Crystal & Symmetry & Theory & Remark & Formation energy per atom [eV/atom] \\
\hline
Ba2Lu2Ag2SeS5 & Cm & r²SCAN+SOC & doubtful: it includes the strain energy of another functional's geometry & -1.83 \\